First-principles data

[DFT (r2SCAN)] Co interstitial in a-AlN, defect charge +1, ensemble average over cells (remark: not checked against measurements; a learned potential made the glass; a saddle is unconfirmed): diffusion barrier for 10 Å of travel starting at the global-minimum site = 2.62 eV
[PBEsol on r²SCAN geometries] Ir interstitial in a-TiO₂, defect charge +1, ensemble average over cells (remark: not checked against measurements; a learned potential made the glass): diffusion barrier for 10 Å of travel starting at the global-minimum site = 2.49 eV